Simulation summary

We ran PBE+D3(BJ) on a neutral Li vacancy in a sheet of LiOH (24-atom cell) and found that its E_vac − E_CBM is 4.58 eV.